Computed values

r2SCAN+rVV10 gives a vacuum-separated ZrO2 (110) slab containing 6 cation planes and constructed from the tetragonal structure (space group P42/nmc) (-3% biaxially strained bare slab, indexed to a 3.6 × 3.6 × 5.2 Å cell) (remark: not checked against measurements; it may have no barrier to the lower form; only metastable; the k-mesh can miss a band edge) an electron affinity from the bulk CBM, averaged over both surfaces of 3.87 eV.
one-shot HSE06 on r2SCAN+rVV10 orbitals and geometries predicts that a free-standing (011) slab of monoclinic (P21/c) Hf0.5Zr0.5O2 with 8 cation layers (ordered in alternate Hf and Zr planes, both in-plane lattice constants strained by -1.5%, zero adsorbate coverage) (remark: not checked against measurements; the k-mesh can miss a band edge) has an electron affinity from the bulk band edge for the surface with the higher vacuum level of 2.49 eV and an EA (bulk band edge, lower-vacuum-level surface) of 2.37 eV.
r2SCAN+rVV10 gives a free-standing (001) slab of monoclinic (P21/c) HfO2 with 6 cation layers (per face and per 26 Å² cell: 1 O exchanged, each for 2 F) (remark: not checked against measurements; the k-mesh can miss a band edge) an electron affinity from the bulk CBM, averaged over both surfaces of 3.13 eV.